{"compound": "ZrSnS4", "space_group": "P1, triclinic", "system": "Ga_Sn center (site 1 of 2), 1 in 4", "method": "optB88-vdW", "remark": "doubtful: it includes the strain energy of another functional's geometry", "substitution energy [eV]": 0.1}
{"compound": "Sr4As2Te", "space_group": "Fd-3m", "method": "r²SCAN+D4", "average high-frequency dielectric constant": 4.890, "long-wavelength refractive index n∞ averaged over polarisation directions": 2.211, "birefringence Δn (ne − no)": 0.000}